Calculated properties

1. rhombohedral Ca2MgCdS4 [R-3m]: r²SCAN+rVV10 net magnetization 0.00 μB/atom
2. triclinic Fe5O6 [P-1]: r²SCAN+U net magnetization 0.00 μB/atom
3. monoclinic Cu4TiS4 [Cm]: PBE net magnetization 0.00 μB/atom
4. rhombohedral BaTiO3: r²SCAN+rVV10 net magnetization 0.00 μB/atom
5. trigonal Cs3NaBe2F8 [P-3m1]: r²SCAN net magnetization 0.00 μB/atom
6. orthorhombic Sr2C2S [Cmme]: r²SCAN net magnetization 0.00 μB/atom
7. hexagonal Mo2Ni3Ir3 [P-6m2]: r²SCAN net magnetization 0.05 μB/atom
8. monoclinic MoSi2O5(AsO4) [Pc]: r²SCAN+U (remark: the magnetic order is undecided) net magnetization 0.00 μB/atom
9. hexagonal LiTaO2 [P6_3/mmc]: HSEsol net magnetization 0.00 μB/atom
10. K2NaCrCl6 [Fm-3m]: r²SCAN+U+rVV10 net magnetization 0.00 μB/atom
11. LaC6 [P6/mmm]: r²SCAN net magnetization 0.00 μB/atom
12. orthorhombic RuRhSiAs [Pmn2_1]: PBEsol net magnetization 0.00 μB/atom